DFT results

an extra Li atom in amorphous W64B20N16, relaxed from the largest voids, mean over sites
functional: r2SCAN
remark: a learned potential made the glass
q_Bader(Li) at the energy minimum: 0.83 e
V_Bader(Li) at the energy minimum: 2.4 Å³
magnetic moment of Li at its equilibrium site: 0 μB
separation of the lithium atom from its closest neighbor in the relaxed state: 1.88 Å

rutile-phase TiO2 containing 2 Al in place of Ti and 1 vacant O site per 8 formula units, lowest-energy configuration found, (101) film coherently strained to RuO2, space group P1
functional: PBEsol
remark: not checked against measurements; the film keeps a shear from its dopants' order
imposed in-plane lattice strain via the basal cell edge (+ = tensile): -1.80 %
film in-plane strain set through cell parameter c (positive in tension): 4.96 %

reaction Rh(hfac)(CO)2* → Rh(CO)2* + hfac* on Rh(111) precovered with 7.6 O per nm², 1.57 nm² cell, hfac: hexafluoroacetylacetonate
functional: RPBE//rev-vdW-DF2
remark: the layer has a lower arrangement that the search missed; the barrier may be too high, as the path starts above the reactants' lowest state; the layer rearranges into a higher form than its reference, and a lower one may exist; the search may have missed a lower arrangement of the layer
apparent activation barrier, referenced to the gas-phase reactant: 3.40 eV
difference in gas-referenced transition-state energy between the covered and clean surfaces (covered − clean): 2.93 eV

adsorbate-free Co (0001) facet, surface Co atom (bonded to H and 9 Co, and to C of the adsorbate; 0.1 Å above the adsorbate-free surface's top heavy atom) beside intact adsorbed AlEt3, adsorbed at a surface density of 1.19 × 10¹⁴ per cm²
functional: r²SCAN+rVV10
remark: partly dissociated, with a bond stretched by over 18%; at best metastable, as a reacted form is lower
Co-H bond distance: 1.86 Å
smallest bonded Co–Co distance: 2.42 Å
maximum Co–Co bond length: 2.52 Å
distance from surface Co to the bonded C atom of the adsorbate: 2.36 Å

reaction 1/2 [Cu(iPr-amd)]2(g) + 7/6 AlI3(g) → Cu(s) + 7/6 AlI(g) + CH3CH(CH3)NCHCH3(g) + 2/3 CH2CCH2(g) + HCN(g) + 7/3 HI(g), iPr-amd: N,N'-diisopropylacetamidinate
functional: rev-vdW-DF2
remark: this method missed its lab check, putting depositions too far uphill
electronic reaction energy ΔE_r: 7.23 eV
ΔG at 200 °C with each gas at 1 bar: 3.24 eV
ΔG at 300 °C with each gas at 1 bar: 2.52 eV
ΔG at 400 °C with each gas at 1 bar: 1.81 eV

clean Ge(111) 2×2 surface with Ge adatoms, neutral Al atom on Ge's site, surface supercell of 1.66 nm²
functional: rev-vdW-DF2//r²SCAN+rVV10
remark: r2SCAN+rVV10 missed its lab check; may include the trapping of the dopant's carrier
E_seg from the 6th atomic layer to the adatom site, negative = favorable: -0.04 eV
segregation energy L6 → L1 (under adatom), negative = favourable: 0.10 eV
energy of segregation from the sixth to the first (top) atomic layer at a threefold site, negative when favourable: 0.67 eV
E_seg (layer 6 → layer 2), negative if favorable: 0.36 eV
ΔE_seg(L6→L3), negative for favourable segregation: -0.09 eV

rutile titanium dioxide, iridium on the titanium site, Q = +1, S = 1, pseudo-D2h symmetry
functional: PBEsol on HSE06 geometries
spin population summed over all Ir atoms: 0.96 electrons
spin population summed over all O atoms: 0.95 electrons
spin population summed over all Ti atoms: 0.08 electrons

RP-type layered perovskite Sr3Ti2O7, (001)-oriented film under +0.5% biaxial strain, space group I4/mmm, axes of the ideal Ruddlesden-Popper cell with a ≤ b
functional: PBEsol
remark: the same calculation in r2SCAN+rVV10 missed its lab check; r2SCAN+rVV10 missed a lab check of how strain shifts anatase's soft mode
proportion of the ionic dielectric response along a arising from the soft phonon: 0.93
proportion of the ionic dielectric response along b arising from the soft phonon: 0.93